{"formula": "tetragonal Nb2Ge", "sg": "I4/mmm, No. 139", "xc": "MS0", "formation energy [eV per atom]": -0.3}
{"formula": "hexagonal Ag12Al5Zn", "sg": "P-62m, No. 189", "xc": "MACE-MPA-0 (machine-learned potential)", "formation energy [eV per atom]": -0.1}
{"formula": "orthorhombic Mo3PtB4", "sg": "Pmmm, No. 47", "xc": "DFT (PBEsol)", "formation energy [eV per atom]": -0.4}
{"formula": "triclinic Sn2HfGe3Se12", "sg": "P1, No. 1", "xc": "DFT (r2SCAN)", "formation energy [eV per atom]": -0.4}
{"formula": "SnO2", "sg": "C2/m", "xc": "TM", "remark": "doubtful: it includes the strain energy of another functional's geometry", "formation energy [eV per atom]": -1.8, "experiment": "SnO2 (tetragonal, P42/mnm): formation enthalpy -580.7 kJ/mol (298 K)"}
{"formula": "Pt3B2", "sg": "Imma", "xc": "DFT (PBEsol)", "formation energy [eV per atom]": -0.1}
{"formula": "orthorhombic Cu2HgSnTe4", "sg": "Aem2, No. 39", "xc": "SevenNet-l3i5 (machine-learned potential)", "formation energy [eV per atom]": -0.2}
{"formula": "trigonal FePb2C6P6", "sg": "P-3, No. 147", "xc": "DFT (r2SCAN)", "remark": "doubtful: it includes the strain energy of another functional's geometry", "formation energy [eV per atom]": 1.0}
{"formula": "monoclinic BaLaAgSe3", "sg": "P2_1/m, No. 11", "xc": "DFT (PBEsol)", "formation energy [eV per atom]": -1.6}
{"formula": "monoclinic RhAgRu6", "sg": "P2/m, No. 10", "xc": "WC", "remark": "doubtful: it includes the strain energy of another functional's geometry", "formation energy [eV per atom]": 0.2}
{"formula": "cubic NiZnAs", "sg": "F-43m, No. 216", "xc": "DFT (r2SCAN)", "formation energy [eV per atom]": -0.3}
{"formula": "rocksalt InP", "xc": "RPA@r2SCAN", "formation energy [eV per atom]": -0.1, "experiment": "InP (F-43m): formation enthalpy -88.7 kJ/mol (298 K)"}
{"formula": "tetragonal Cu2CoAl2", "sg": "I4/mmm, No. 139", "xc": "PET-OMat-S (machine-learned potential)", "formation energy [eV per atom]": 0.0}
{"formula": "monoclinic Cu2AlGaTe4", "sg": "Pc, No. 7", "xc": "hybrid DFT (HSE06)", "formation energy [eV per atom]": -0.5}
{"formula": "tetragonal Y2NiO4", "sg": "I4/mmm, No. 139", "xc": "hybrid DFT (HSE06)", "formation energy [eV per atom]": -2.9}
{"formula": "AgInSeS", "sg": "R3m", "xc": "r2SCAN+D4", "formation energy [eV per atom]": -0.5}